At the LAK level, the (101) facet of ordered Na₂S₀.₅Se₀.₅ (P4/mmm) (11.5 Å film) shows a valence band maximum below the vacuum level of 4.3 eV.
At the DFT (PBE) level, the (001) facet of ordered Hf₀.₅Ti₀.₅O₂ (P2/c) (7.6 Å film) shows a valence band maximum below the vacuum level of 6.5 eV.
According to HSE06@PBE, a 2D form of AsN (arsenic nitride) (Cmc2₁) (2 layers) has a valence band maximum below the vacuum level of 5.5 eV.
At the DFT (PBEsol) level, a 2D form of Se1 Te2 Y2 shows a valence band maximum below the vacuum level of 5.7 eV.
At the DFT (PBE) level, the (010) facet of ordered In₀.₆Al₀.₄P₀.₈Sb₀.₂ (Cm) (4.1 Å film) shows a valence band maximum below the vacuum level of 5.7 eV.
According to PBE+D3(BJ), the (110) surface of orthorhombic tridymite (SiO2) (C2221) (13.2 Å film) has a valence band maximum below the vacuum level of 6.5 eV. Experiment gives SiO2 (amorphous) an ionisation energy of 9.4 eV.
At the DFT (PBE) level, the (001) facet of karrooite (magnesium dititanate) (Cmcm) (5.1 Å film) shows a valence band maximum below the vacuum level of 6.0 eV.
According to DFT (PBE), the (11-20) surface of InAlN2 (P3m1) (5.0 Å film) has a valence band maximum below the vacuum level of 5.0 eV.
According to PW91, the (001) facet of scheelite-type silver perrhenate (11.6 Å film) has a valence band maximum below the vacuum level of 7.4 eV.
At the DFT-LDA level, the (11-20) surface of In2AlAs3 (P3m1) (6.4 Å film) shows a valence band maximum below the vacuum level of 5.3 eV.
According to PBE+D3(BJ), a 2D form of skippenite (Bi₂Se₂Te) (2 layers) has a valence band maximum below the vacuum level of 5.5 eV.
At the DFT (PBEsol) level, the (11-20) facet of wurtzite cadmium sulfide (8.3 Å film) shows a valence band maximum below the vacuum level of 6.1 eV. In experiments on CdS (P63mc), the ionisation energy is 7.21 eV.